Calculated properties

Crystal, Symmetry, Case, Theory, Remark, Result
interstitial H2 molecule in 4:1:1 amorphous In-Ga-Zn oxide (ratio In:Ga:Zn), -, mean over sites next to voids, HSE06 (relaxed in HSE06) + transition-state theory with r²SCAN prefactors, a learned potential made the glass; not checked against measurements, "log10 of the lowest-barrier hop's rate per second (charge 0, from H2 to one H on metal and a hydroxyl, at 100 °C) 6.1; log10 of the lowest-barrier hop's rate per second (charge 0, from H2 to one H on metal and a hydroxyl, at 250 °C) 7.9; log10 of the lowest-barrier hop's rate per second (charge 0, from H2 to one H on metal and a hydroxyl, at 400 °C) 8.8"
In-Zn-O in the amorphous phase (In:Zn at. ratio 1:3), -, "In atom (with a share of the trapped electrons; neighbours O at 2.05, 2.12, 2.14 and 2.41 Å; nearest metal Zn at 2.90 Å; 1.98 Å from the defect) at an O vacancy (charge 0; the missing O was bonded to 1 In and 3 Zn; nearest metals Zn at 1.7 Å, Zn at 1.8 Å, In at 2.0 Å, Zn at 2.4 Å and In at 3.3 Å)", DFT (r2SCAN), not checked against measurements; a learned potential made the glass; with the core hole its sign may differ, initial-state In 1s binding-energy shift (relative to its element's mean in the defect-free film) 0.39 eV; initial-state In 1s binding-energy shift (relative to the same atom without the defect) 0.40 eV
(101) surface of α-cristobalite SiO2 with 4.9 Q³ silanols/nm², -, "loss peak (mostly the O-H stretch of OH bonded to Hf; the higher in wavenumber of 2 such) in the infrared difference spectrum (after less before, reacting groups only, field normal to the surface, 20 cm-1 line width) of the step Hf-O-H* + HfCl4 → Hf-O-HfCl3* + HCl (earlier: HfCl4 binds at O-H and loses Cl as HCl, then H2O replaces the grafted group's Cl with OH, releasing HCl (three times)), 1.6 nm² surface cell", r²SCAN+rVV10, not checked against measurements; the product may have lower forms, "infrared intensity lost (per cell, as that of one line of the same height) 100 km/mol"
the aqueous cleavage of the Ga-O bond of Ga(OH)F(H2O)-OGa(OH)2(H2O) (a cluster model of Ga2O3) by H3PO4, -, "3 further explicit waters, etchant at 1 mol/L, a path on which the metal first binds the new group", ωB97M-V/SMD//B3LYP-D4, "this method missed its lab check; the metal has fewer neighbors than in many solids, so may react far more easily than its film; the metal may hold too few waters; ωB97M-V's barriers on metals are below measured ones; forms with a further bridge, which can be much lower, were left out", "Gibbs energy barrier at 25 °C (largest rise from the reactants or any minimum reached first) 50.7 kJ/mol; log10 of the Eyring rate per bond in s⁻¹ (25 °C, 1 mol/L of etchant) 3.9"
amorphous Al2O3 with 7.2 OH per nm², -, "reaction [C6H6N]* + GaMe3 → Me* + [C6H6N]GaMe2 (GaMe3 = trimethylgallium) at a full inhibitor layer of aniline (bound by aniline + OH* → C6H6N* + H2O; 4.5 per nm²), 1.11 nm² cell, gas at 10 Pa", transition-state theory on HSE06-D3(BJ)//r²SCAN+rVV10, "not checked against measurements; from a constrained structure, not a true saddle; one patch of a glass that a learned potential made; the slab has a lower form; with estimated vibrations", log10 of the rate constant of the reaction from the adsorbed state in s⁻¹ (250 °C) -16.9
gas-phase dissociation AlH3(py) → AlH3 + pyridine, -, py: pyridine, ωB97M-V//ωB97X-D3(BJ), not checked against measurements, bond dissociation energy at 0 K 1.23 eV
SiCl4* dissociation to SiCl3* + Cl* over Si-terminated TiSi(210) (lattice constants b < c < a), -, -, r²SCAN+rVV10//rev-vdW-DF2, the same calculation in rev-vdW-DF2 missed its lab check, activation barrier from the adsorbed reactant 0.41 eV; energy of the transition state relative to the gas-phase reactant -0.17 eV
the aqueous equilibrium [Si(OH)4] + C2H2O4 ⇌ [Si(C2HO4)(OH)3(H2O)], -, "ligand, in any protonation state: oxalate", DLPNO-CCSD(T)/CBS//B3LYP-D4 plus ωB97M-V/SMD solvation with no outer waters, "not checked against measurements, and ωB97M-V/SMD's mean absolute error on binding constants is 8.1 log units", log10 of the equilibrium constant at 25 °C -8.2
amorphous Ga-Zn oxide (Ga:Zn = 2:1), -, "Ga atom (neighbours O at 1.85, 1.86, 1.99, 2.02 and 2.05 Å; nearest metal Ga at 2.72 Å; 2.43 Å from the defect) at an O vacancy (charge +1; the missing O was bonded to 2 Ga and 1 Zn; nearest metals Ga at 1.9 Å, Zn at 2.3 Å, Ga at 2.4 Å, Ga at 2.9 Å and Ga at 3.3 Å)", DFT (r2SCAN), not checked against measurements; a learned potential made the glass; this method's Ga and In couplings were 30 to 70% too small in two measured radicals; the isotropic part lacks core polarization; this form is never the stable one in HSE06, isotropic ⁶⁹Ga hyperfine coupling 49.8 MHz; principal ⁶⁹Ga hyperfine value (smallest in size) 46.8 MHz; principal ⁶⁹Ga hyperfine value (middle in size) 46.8 MHz; principal ⁶⁹Ga hyperfine value (largest in size) 55.7 MHz
In adatom on freestanding N-doped divacancy graphene with 4 N atoms substituted at the vacancy edge, -, -, rev-vdW-DF2 on r²SCAN+rVV10 geometries, the same calculation in r2SCAN+rVV10 missed its lab check, "binding energy (at its deepest site, against the free atom, positive if bound) 3.74 eV; energy relative to the free atom (at the transition state for passing through) -2.31 eV; energy relative to an adatom on the pristine sheet (at its deepest site) -2.80 eV; energy relative to an adatom on the pristine sheet (at the transition state for passing through) -1.36 eV"
amorphous In-Ga-Zn oxide (In:Ga:Zn = 5:1:6), -, "O atom (bonded to 3 In and 1 Zn; to 2 In and 2 Zn without the defect; 2.50 Å from the defect) at an O vacancy (charge +2; the missing O was bonded to 2 In and 2 Zn; nearest metals Zn at 1.9 Å, In at 2.2 Å, In at 2.3 Å, Zn at 2.6 Å and Ga at 3.2 Å)", HSE06 on r²SCAN geometries, "such values missed their lab check; a learned potential made the glass; the sign means little, as η is near 1", quadrupole coupling C_Q of ¹⁷O 2.38 MHz
one Mg atom on free-standing monolayer h-BN with a six-atom hole (one ring) whose 6 rim atoms each carry one H, -, at the energy maximum along the penetration reaction coordinate, r²SCAN+rVV10, -, deformation energy of the sheet 1.84 eV
the gas-phase ion-pair formation e⁻ + GeF4(PMe3) → GeF3(PMe3)⁺ (as loosely held pieces) + F⁻ + e⁻, -, -, ωB97M-V//ωB97X-D3(BJ), not checked against measurements, thermochemical threshold energy at 0 K 6.92 eV
atomic Cl adsorbate/Mo(110) system, -, -, r²SCAN+rVV10//rev-vdW-DF2, the same calculation in rev-vdW-DF2 missed its lab check on binding energies, harmonic free energy of adsorption at 10 Pa (200 °C) -3.55 eV; harmonic free energy of adsorption at 10 Pa (300 °C) -3.34 eV; harmonic free energy of adsorption at 10 Pa (400 °C) -3.13 eV
reaction of adsorbed CuCl with adsorbed Si to give adsorbed Cu and adsorbed SiCl on the (111) surface of copper, -, -, harmonic transition-state theory on r²SCAN+rVV10//rev-vdW-DF2, "the same calculation in rev-vdW-DF2 missed its lab check on barriers; the saddle is only one stage's, and another may be higher; a lower minimum lies just before the saddle; DFT didn't follow the whole path", "log10 of the forward rate constant in s⁻¹ (200 °C, per site at unit coverages) 12.8; log10 of the forward rate constant in s⁻¹ (300 °C, per site at unit coverages) 12.8; log10 of the forward rate constant in s⁻¹ (400 °C, per site at unit coverages) 12.8"
amorphous 1:1:2 indium-gallium-zinc oxide, -, "Zn atom (bonded to 3 O; to 4 O without the defect; 3.78 Å from the defect) at interstitial H (charge -1; as a hydroxyl; nearest metals Ga at 2.3 Å, Zn at 2.4 Å, Zn at 2.5 Å, Ga at 2.6 Å and In at 2.8 Å)", DFT (r2SCAN), "not checked against measurements; a learned potential made the glass; metals trap two of the electrons, and in HSE06 such forms are almost never as stable as charge +1; includes a lasting rearrangement of the glass; without the cell's charged background, about 0.2 eV higher per unit of positive charge; with the core hole its sign may differ", initial-state Zn 1s binding-energy shift (relative to its element's mean in the defect-free film) 0.44 eV; initial-state Zn 1s binding-energy shift (relative to the same atom without the defect) 0.41 eV
zinc-blende boron phosphide, -, "C interstitial, net charge: +1, unpaired electrons: 1, free-carrier scattering omitted", r²SCAN + T-matrix and Boltzmann transport, this method missed its lab check on dopants that give free carriers; leaves out scattering by the defect's spin or reorientation, threshold defect concentration (lowering the lattice thermal conductivity at 300 K by 10%) 3.6e+18 cm⁻³; threshold defect concentration (lowering the lattice thermal conductivity at 300 K by 50%) 5.9e+19 cm⁻³
InGaZnO4 in the amorphous state, -, "Ga atom (bonded to 4 O; to 5 O without the defect; 1.09 Å from the defect) at an O vacancy (charge 0; the missing O was bonded to 2 Ga and 1 Zn; nearest metals Ga at 1.1 Å, Zn at 2.1 Å, Ga at 2.8 Å, Ga at 3.0 Å and Ga at 3.2 Å)", DFT (r2SCAN), not checked against measurements; a learned potential made the glass; with the core hole its sign may differ, initial-state Ga 1s binding-energy shift (relative to its element's mean in the defect-free film) 0.56 eV; initial-state Ga 1s binding-energy shift (relative to the same atom without the defect) 0.24 eV
wurtzite GaN with 12.5% Be and 12.5% Sn on the cation sublattice, -, "zero pressure, one Ga36Be6Sn6N48 SQS", hybrid DFT (HSE06), not checked against measurements, lattice constant a 3.184 Å; lattice constant c 5.159 Å
ionization equilibrium [TeO(OH)5]⁻ ⇌ H⁺ + [TeO2(OH)4]²⁻ in water, -, -, ωB97M-V/SMD//B3LYP-D4 with 12 explicit outer waters plus a DLPNO-CCSD(T) correction found without them, the same calculation in ωB97M-V/SMD missed its lab check; the method's mean absolute error on like measurements is 1.9 log units, pKa at 25 °C 11.3
an isolated pair of neutral K and Zn atoms, -, "lowest electronic state found, relative to the separate atoms", scalar-relativistic Hartree-Fock, not checked against measurements, interaction energy (3 Å apart) 0.473 eV; interaction energy (3.25 Å apart) 0.267 eV
Ca-doped polar orthorhombic Hf0.5Zr0.5O2 (Pca2₁) with Ca on 3.12% of cation sites and charge-compensating vacancies on 1.56% of O sites, -, "(111) film, +2% biaxial strain, Zr16Hf15CaO63 SQS cell, single domain, axis 1 = long axis, axis 3 ∥ P (fluorite reference)", r²SCAN+rVV10, not checked against measurements, "piezoelectric constant d33,f of a clamped film (along its normal) 0.38 pm/V"
2H-WSe2, P63/mmc, "N on Se's site next to interstitial H, 2H polytype, at the measured lattice, charge 0, C3v symmetry", DFT (r2SCAN), -, bond length N-H (at the defect) 1.017 Å; net spin moment 0 μB
gas-phase dissociative electron attachment e⁻ + Nb(NtBu)F3 → NbF3 + NtBu⁻, -, -, B2GP-PLYP-D3(BJ)//ωB97X-D3(BJ), not checked against measurements; a ground state's spin is unsure, thermochemical threshold energy at 0 K 5.77 eV